First-principles data

| crystal | system | functional | remark | isotropic ¹⁷O hyperfine constant a<sub>iso</sub> [MHz] | smallest-magnitude ¹⁷O A-tensor principal component [MHz] | oxygen-17 principal hyperfine parameter A of intermediate magnitude [MHz] | largest-magnitude principal component of the oxygen-17 hyperfine interaction [MHz] |
|---|---|---|---|---|---|---|---|
| amorphous InZnO_x (In/Zn = 1/1) | O atom (neighbours Zn at 1.94 Å (which has 4 O), In at 2.05 Å (4 O), In at 2.15 Å (6 O), Zn at 2.42 Å (5 O); 2.96 Å from the defect) at an O vacancy (charge +1; the missing O was bonded to 3 In; nearest metals In at 2.2 Å, In at 2.2 Å, In at 2.4 Å, Zn at 3.2 Å and Zn at 3.4 Å) | r2SCAN | not checked against measurements; a learned potential made the glass; it may ionize in a larger cell; this form is never the stable one in HSE06 | -56.1 | -47.3 | -47.5 | -73.4 |
| amorphous In-Ga-Zn oxide (In:Ga:Zn = 1:4:1) | O atom (neighbours Ga at 1.86 Å (which has 5 O), Ga at 1.96 Å (5 O), Zn at 2.00 Å (5 O); 2.21 Å from the defect) at an O vacancy holding one H (charge 0; as H on metal; the missing O was bonded to 2 Ga; nearest metals Ga at 1.8 Å, Ga at 2.5 Å, Zn at 2.7 Å, Ga at 2.8 Å and Zn at 3.0 Å) | LAK on r2SCAN geometries | not checked against measurements; a learned potential made the glass; this form is never the stable one in HSE06 | -78.0 | -55.0 | -56.0 | -124 |
| amorphous oxide with a metal composition of In:Ga:Zn = 1:3:2 | O atom (neighbours Ga at 1.86 Å (which has 3 O), Ga at 1.90 Å (4 O), In at 2.10 Å (5 O); 2.29 Å from the defect) at an O vacancy (charge +1; the missing O was bonded to 1 In, 1 Ga and 1 Zn; nearest metals Ga at 1.7 Å, Zn at 2.0 Å, In at 2.5 Å, Ga at 3.1 Å and In at 3.4 Å) | LAK on r2SCAN geometries | not checked against measurements; a learned potential made the glass; this form is never the stable one in HSE06 | -65.4 | -56.4 | -56.9 | -82.9 |
| a-InGaZnO<sub>4</sub> obtained at a quenching rate of 270 K ps⁻¹ | O atom (neighbours In at 2.06 Å (which has 4 O), In at 2.09 Å (6 O), Zn at 2.14 Å (5 O); 3.47 Å from the defect) at an O vacancy holding one H (charge 0; as H on metal; the missing O was bonded to 1 In, 1 Ga and 1 Zn; nearest metals Zn at 1.7 Å, In at 2.1 Å, Ga at 2.5 Å, Zn at 3.2 Å and Zn at 3.5 Å) | LAK on r2SCAN geometries | not checked against measurements; a learned potential made the glass; this form is never the stable one in HSE06 | -69.0 | -48.0 | -49.0 | -110 |
| Ga<sub>2</sub>O<sub>3</sub> (amorphous) | O atom (neighbours Ga at 1.79 Å (which has 3 O), Ga at 1.90 Å (5 O), Ga at 2.21 Å (5 O); 2.64 Å from the defect) at an O vacancy holding one H (charge 0; as H on metal; the missing O was bonded to 3 Ga; nearest metals Ga at 1.1 Å, Ga at 1.8 Å, Ga at 3.0 Å, Ga at 3.5 Å and Ga at 3.7 Å) | LAK on r2SCAN geometries | not checked against measurements; a learned potential made the glass; this form is never the stable one in HSE06 | -39.8 | -21.6 | -23.0 | -74.8 |
| amorphous InGaO_x (In/Ga = 1/2) | O atom (neighbours Ga at 1.93 Å (which has 6 O), Ga at 1.97 Å (5 O), Ga at 2.20 Å (4 O), In at 2.21 Å (6 O); 3.07 Å from the defect) at an O vacancy holding one H (charge 0; as H on metal; the missing O was bonded to 2 In and 1 Ga; nearest metals In at 1.8 Å, Ga at 1.9 Å, In at 2.4 Å, Ga at 3.2 Å and Ga at 3.3 Å) | r2SCAN | not checked against measurements; a learned potential made the glass; it may ionize in a larger cell; this form is never the stable one in HSE06 | -47.2 | -38.2 | -38.3 | -65.2 |
| amorphous GaZnO_x (Ga/Zn = 5/1) | O atom (neighbours Ga at 1.88 Å (which has 4 O), Ga at 1.88 Å (4 O), Ga at 1.92 Å (3 O); 2.96 Å from the defect) at an O vacancy holding one H (charge 0; as H on metal; the missing O was bonded to 2 Ga and 1 Zn; nearest metals Ga at 1.6 Å, Ga at 1.8 Å, Zn at 2.2 Å, Ga at 2.9 Å and Ga at 3.1 Å) | LAK on r2SCAN geometries | not checked against measurements; a learned potential made the glass; it may ionize in a larger cell; this form is never the stable one in HSE06 | -62.8 | -51.5 | -51.7 | -85.3 |
| amorphous In-Ga-Zn oxide (In:Ga:Zn = 1:3:6) | O atom (neighbours Ga at 1.78 Å (which has 3 O), Ga at 1.85 Å (4 O), Zn at 2.10 Å (5 O); 3.04 Å from the defect) at an O vacancy (charge +1; the missing O was bonded to 1 Ga and 3 Zn; nearest metals Ga at 1.8 Å, Zn at 1.9 Å, Zn at 2.1 Å, Zn at 2.6 Å and Ga at 3.1 Å) | r2SCAN | not checked against measurements; a learned potential made the glass; this form is never the stable one in HSE06 | -25.0 | -15.3 | -15.5 | -44.3 |
| amorphous oxide with a metal composition of In:Ga:Zn = 1:2:1 | O atom (neighbours Ga at 1.94 Å (which has 5 O), Ga at 1.97 Å (4 O), Zn at 2.09 Å (3 O), In at 2.20 Å (5 O); 2.48 Å from the defect) at an O vacancy (charge +1; the missing O was bonded to 1 Ga and 3 Zn; nearest metals Zn at 1.8 Å, Zn at 1.8 Å, Zn at 2.1 Å, Ga at 2.7 Å and In at 3.5 Å) | LAK on r2SCAN geometries | not checked against measurements; a learned potential made the glass; it may ionize in a larger cell; this form is never the stable one in HSE06 | -42.1 | -36.9 | -36.9 | -52.7 |
| amorphous In-Ga-Zn oxide (In:Ga:Zn = 2:1:2) | O atom (neighbours Ga at 1.79 Å (which has 4 O), In at 2.10 Å (5 O), In at 2.10 Å (5 O); 2.12 Å from the defect) at an O vacancy (charge +1; the missing O was bonded to 2 In, 1 Ga and 1 Zn; nearest metals Zn at 1.9 Å, In at 2.2 Å, Ga at 2.4 Å, In at 2.6 Å and Zn at 3.1 Å) | LAK on r2SCAN geometries | not checked against measurements; a learned potential made the glass; it may ionize in a larger cell; this form is never the stable one in HSE06 | -48.8 | -42.1 | -42.4 | -61.9 |
| amorphous InZnO_x (In/Zn = 1/3) | O atom (neighbours Zn at 1.95 Å (which has 4 O), Zn at 1.99 Å (5 O), Zn at 2.05 Å (4 O), In at 2.31 Å (5 O); H at 2.22 Å; 2.22 Å from the defect) at interstitial H (charge 0; as H on metal; nearest metals Zn at 1.8 Å, Zn at 2.0 Å, In at 2.3 Å, In at 3.0 Å and Zn at 3.1 Å) | r2SCAN | a learned potential made the glass; the structure isn't a minimum in HSE06; this form is never the stable one in HSE06 | -45.0 | -18.0 | -19.0 | -97.0 |
| amorphous In-Ga-Zn oxide (In:Ga:Zn = 3:1:1) | O atom (neighbours In at 2.16 Å (which has 6 O), In at 2.16 Å (4 O), In at 2.19 Å (5 O), In at 2.34 Å (6 O); 3.25 Å from the defect) at an O vacancy (charge +1; the missing O was bonded to 1 In and 3 Zn; nearest metals In at 2.1 Å, Zn at 2.2 Å, Zn at 2.5 Å, Zn at 2.7 Å and Zn at 3.3 Å) | r2SCAN | not checked against measurements; a learned potential made the glass; it may ionize in a larger cell; this form is never the stable one in HSE06 | -70.7 | -63.9 | -64.4 | -83.8 |
| amorphous In-Ga-Zn oxide (In:Ga:Zn = 1:1:4) | O atom (neighbours Zn at 2.00 Å (which has 4 O), Zn at 2.07 Å (4 O), In at 2.09 Å (5 O), In at 2.19 Å (6 O); 3.06 Å from the defect) at an O vacancy (charge +1; the missing O was bonded to 1 In, 1 Ga and 1 Zn; nearest metals In at 1.9 Å, Zn at 2.2 Å, Ga at 2.8 Å, Zn at 3.1 Å and Zn at 3.3 Å) | HSE06 on r2SCAN geometries | not checked against measurements; a learned potential made the glass; it may ionize in a larger cell; this form is never the stable one in HSE06 | -68.1 | -58.2 | -58.5 | -87.6 |
| amorphous InGaO_x (In/Ga = 1/5) | O atom (neighbours Ga at 1.89 Å (which has 4 O), Ga at 1.89 Å (4 O), Ga at 1.94 Å (3 O); 3.2 Å from the defect) at an O vacancy holding one H (charge 0; as H on metal; the missing O was bonded to 1 In and 2 Ga; nearest metals Ga at 1.8 Å, Ga at 2.0 Å, In at 2.1 Å, Ga at 3.6 Å and Ga at 3.6 Å) | r2SCAN | not checked against measurements; a learned potential made the glass; it may ionize in a larger cell; this form is never the stable one in HSE06 | -94.0 | -87.0 | -87.0 | -108 |
| amorphous oxide with a metal composition of In:Ga:Zn = 2:1:1 | O atom (neighbours Ga at 1.86 Å (which has 3 O), Zn at 2.02 Å (4 O), In at 2.20 Å (6 O), Zn at 2.37 Å (6 O); 3.02 Å from the defect) at an O vacancy (charge +1; the missing O was bonded to 1 Ga and 2 Zn; nearest metals Ga at 1.8 Å, Zn at 2.0 Å, Zn at 2.8 Å, Zn at 3.0 Å and Zn at 3.3 Å) | HSE06 on r2SCAN geometries | not checked against measurements; a learned potential made the glass; this form is never the stable one in HSE06 | -38.6 | -27.2 | -27.4 | -61.2 |
| amorphous In-Ga-Zn oxide (In:Ga:Zn = 3:2:1) | O atom (neighbours Ga at 1.82 Å (which has 3 O), In at 2.12 Å (5 O), In at 2.24 Å (6 O); 2.9 Å from the defect) at an O vacancy (charge +1; the missing O was bonded to 1 In and 2 Ga; nearest metals Ga at 1.8 Å, Ga at 2.1 Å, In at 2.6 Å, Ga at 3.3 Å and Zn at 3.6 Å) | HSE06 on r2SCAN geometries | not checked against measurements; a learned potential made the glass; it may ionize in a larger cell; this form is never the stable one in HSE06 | -57.9 | -45.6 | -46.8 | -81.2 |